DFT results

The band of the Si-H stretch of SiH2 bonded to N and O (2 modes per cell) at the reacting site after the step O-SiMe3* + SiH2(NEt2)2 → O-SiH2(NEt2)* + SiMe3(NEt2) (earlier: SiMe3(NMe2) binds at O-H and loses NMe2 as HNMe2) on Q³ α-cristobalite SiO2(101) surface (4.9 SiOH nm⁻²) (computational cell 1.6 nm² in area) was studied in PBEsol (remark: the product may have lower forms), where its average length of the stretching bonds equals 1.496 Å.